Calculated properties

PBEsol predicts that a neutral Pt-on-vanadium antisite defect in V2Pt3 in I4/mmm, tetragonal (25-atom simulation cell, Pt-rich chemical potentials) has a ΔEf of -0.44 eV.
PBEsol gives a neutral Ag vacancy defect (site 6 of 7) in AuAg12Sn3 in Amm2, orthorhombic (32-site supercell, all Δμ = 0 relative to the elemental phases) a ΔEf of 0.77 eV.